With DFT (LDA), we obtain for a neutral Na vacancy in NaAgSe in P4/nmm (24-atom cell, from the pure elements) an energy of formation of 2.17 eV.

With DFT-PBEsol, we obtain for a neutral tellurium-on-germanium antisite defect (TeGe) (site 2 of 2) in SnGe₂SeTe₂ in Cm (24-atom cell, from the pure elements) an energy of formation of 1.11 eV.

With DFT-r2SCAN, we obtain for a neutral cadmium monovacancy (VCd) (site 3 of 5) in cadmium mercury sulfide (Cd₅HgS₆) in P3m1 (36-atom cell, from the pure elements) an energy of formation of 4.41 eV.

Calculations on a neutral silicon-on-carbon antisite defect (SiC) (site 5 of 5) in Si₆C₅Ge in Cm (24-atom cell, from the pure elements) with DFT-PBEsol (remark: doubtful: it includes the strain energy of another functional's geometry) yield an energy of formation of 2.64 eV.

Calculations on a neutral bismuth monovacancy (VBi) in BiCuSeO in P4/nmm (32-atom cell, from the pure elements) with DFT-PBE yield an energy of formation of 0.96 eV.

With SevenNet-l3i5 (machine-learned potential), we obtain for a neutral N vacancy (next to 6 Al) in ScAl3N4 in Pm-3m (32-atom cell, from the pure elements) an energy of formation of 4.87 eV.

With DFT-PBEsol, we obtain for a neutral niobium monovacancy (VNb) in ilmenite-type LiNbO₃ in R3̄ (40-atom cell, from the pure elements) (remark: doubtful: it includes the strain energy of another functional's geometry) an energy of formation of 16.58 eV.

Calculations on a neutral aluminum monovacancy (VAl) in orthorhombic YAlO₃ (40-atom cell, from the pure elements) with AM05 (remark: doubtful: it includes the strain energy of another functional's geometry) yield an energy of formation of 12.24 eV.

With PET-OMat-S+D3(BJ) (machine-learned potential), we obtain for a neutral native mercury interstitial (Hgᵢ) in cadmium mercury zinc telluride (CdHg₃Zn₂Te₆) in P1 (24-atom cell, from the pure elements) an energy of formation of 0.94 eV.

Calculations on a neutral Ru vacancy in SrRuBi2 in C2/m (32-atom cell, from the pure elements) with DFT-PBEsol (remark: doubtful) yield an energy of formation of -0.38 eV.

With PET-OMat-S (machine-learned potential), we obtain for a neutral platinum-on-silver antisite defect (PtAg) in L11 PtAg (32-atom cell, Pt-rich) an energy of formation of 0.18 eV.

With DFT (LDA), we obtain for a neutral silicon monovacancy (VSi) (site 4 of 4) in Ge₂Si in P3m1 (36-atom cell, Si-rich) (remark: doubtful: it includes the strain energy of another functional's geometry) an energy of formation of 2.26 eV.

Calculations on a neutral oxygen interstitial defect (Oᵢ) in ordered Sn₀.₃₇₅Si₀.₁₂₅Ge₀.₅ in Cm (under -0.5% of biaxial strain in the (11-20) plane (on the ordered crystal's own axes), 32-atom cell, from the pure elements) with DFT-r2SCAN (remark: doubtful: it includes the strain energy of another functional's geometry) yield an energy of formation of -2.62 eV.

Calculations on a neutral Te vacancy (site 1 of 4) in WMo3Te8 in P-6m2 (36-atom cell, from the pure elements) with DFT-r2SCAN (remark: doubtful: it includes the strain energy of another functional's geometry) yield an energy of formation of 1.76 eV.

With MACE-MPA-0 (machine-learned potential), we obtain for a neutral aluminum-on-gallium antisite defect (AlGa) in aluminum indium gallium oxide (Al₂InGaO₆) in R3 (40-atom cell, from the pure elements) an energy of formation of -2.75 eV.

With DFT-PBE, we obtain for a neutral tellurium monovacancy (VTe) (next to 3 Cd and 1 Zn) in ordered Zn₀.₅Cd₀.₅Te in R3m (28-atom cell, from the pure elements) an energy of formation of 2.00 eV.